We ran r2SCAN+rVV10 on a surface Al atom (bonded to 6 Ni and 4 Al, and to F of the adsorbate; 0.1 Å above the adsorbate-free surface's top heavy atom) beside intact adsorbed TiF4 on bare NiAl (110) substrate (1.08 nm⁻² coverage) and found that its shortest Al–Ni bond is 2.46 Å, its largest bonded Al–Ni distance is 2.64 Å, its minimum bond distance r_min(Al–Al) is 2.86 Å, its longest Al-Al bond distance is 3.01 Å and its interatomic distance of the Al-F bond (substrate to adsorbate) is 1.90 Å.